| Crystal | Space group | Functional | Calculated bandgap [eV] |
|---|---|---|---|
| hexagonal Ga₂AlSe₂S₂ | #194 | HSE06 | 2.3 |
| Ba2Sr2SnTe5 | C2 | HSE06 | 2.3 |
| PaBO4 | I41/amd | HSE06 | 4.4 |
| rhombohedral Sr₃SnSeS₃ | #160 | QSGW | 2.6 |